amorphous In-Zn mixed oxide with a molar In-to-Zn ratio of 2:1, Zn atom (bonded to 3 O and 1 H; to 4 O without the defect; 1.75 Å from the defect) at interstitial H (charge -1; as H on metal; nearest metals Zn at 1.6 Å, Zn at 1.8 Å, Zn at 2.9 Å, In at 2.9 Å and In at 3.1 Å) / DFT (r2SCAN) (remark: such values missed their lab check; a learned potential made the glass; usually not the lowest form at this charge) / ⁶⁷Zn quadrupolar coupling constant C_Q: -13.7 MHz / asymmetry parameter η of the electric field gradient tensor: 0.85
amorphous In-Ga-Zn-O (In:Ga:Zn = 1:3:6), Zn atom (bonded to 4 O; 3.32 Å from the defect) at an O vacancy with one H 3.7 Å away (charge -1; as H on metal; the missing O was bonded to 1 Ga and 3 Zn; the metals nearest to the vacant site are Ga at 1.3 Å, Ga at 1.7 Å, Zn at 2.3 Å, Zn at 3.3 Å and Zn at 3.4 Å) / LAK on r²SCAN geometries (remark: such values missed their lab check; a learned potential made the glass; metals trap two of the electrons, and in HSE06 such forms are almost never as stable as charge +1) / ⁶⁷Zn quadrupolar coupling constant C_Q: 10.9 MHz
amorphous Ga-Zn mixed oxide with a molar Ga-to-Zn ratio of 1:1, Zn atom (bonded to 4 O; 2.64 Å from the defect) at an O vacancy with one H 2.2 Å away (charge -1; as H on metal; the missing O was bonded to 2 Ga and 2 Zn; the metals nearest to the vacant site are Ga at 1.4 Å, Ga at 1.6 Å, Zn at 2.1 Å, Zn at 2.6 Å and Zn at 2.7 Å) / LAK on r²SCAN geometries (remark: such values missed their lab check; a learned potential made the glass; metals trap two of the electrons) / ⁶⁷Zn quadrupolar coupling constant C_Q: 37.0 MHz
amorphous In-Zn mixed oxide with a molar In-to-Zn ratio of 1:5, Zn atom (bonded to 4 O at 1.97 to 2.04 Å), non-defective cell, melt-quench realization 3 / r²SCAN with semicore states (remark: such values missed their lab check; a learned potential made the glass) / ⁶⁷Zn quadrupolar coupling constant C_Q: 22.1 MHz
amorphous In-Zn oxide (In:Zn = 1:2), Zn atom (bonded to 5 O at 1.95 to 2.46 Å), defect-free, quenched sample 7 / LAK on r²SCAN geometries (remark: such values missed their lab check; a learned potential made the glass) / ⁶⁷Zn quadrupolar coupling constant C_Q: 16.2 MHz
amorphous In-Ga-Zn-O (In:Ga:Zn = 4:1:1), Zn atom (with a share of the trapped electrons; neighbours O at 1.98, 2.04 and 2.05 Å; nearest metal Ga at 2.44 Å; 3.76 Å from the defect) at interstitial H (charge -1; as a hydroxyl; nearest metals Zn at 2.4 Å, In at 2.7 Å, In at 3.1 Å, Ga at 3.1 Å and Ga at 3.2 Å) / DFT (r2SCAN) (remark: such values missed their lab check; a learned potential made the glass; it may ionize in a larger cell; metals trap two of the electrons, and in HSE06 such forms are almost never as stable as charge +1; includes a lasting rearrangement of the glass) / ⁶⁷Zn quadrupolar coupling constant C_Q: 15.5 MHz / asymmetry parameter η of the electric field gradient tensor: 0.37
amorphous In-Zn mixed oxide with a molar In-to-Zn ratio of 1:3, Zn atom (bonded to 4 O at 1.90 to 2.03 Å) (the highest in coupling of 4 such), non-defective cell, melt-quench realization 5 / LAK on r²SCAN geometries (remark: such values missed their lab check; a learned potential made the glass) / ⁶⁷Zn quadrupolar coupling constant C_Q: 34.5 MHz
amorphous Ga-Zn mixed oxide with a molar Ga-to-Zn ratio of 1:5, Zn atom (bonded to 5 O; 3.50 Å from the defect) at an O vacancy with one H 2.4 Å away (charge -1; as H on metal; the missing O was bonded to 4 Zn; the metals nearest to the vacant site are Zn at 1.6 Å, Zn at 1.6 Å, Zn at 1.8 Å, Zn at 2.3 Å and Zn at 3.2 Å) / LAK on r²SCAN geometries (remark: such values missed their lab check; a learned potential made the glass; the structure isn't a minimum in HSE06; it may ionize in a larger cell; metals trap two of the electrons, and in HSE06 such forms are almost never as stable as charge +1) / ⁶⁷Zn quadrupolar coupling constant C_Q: 7.0 MHz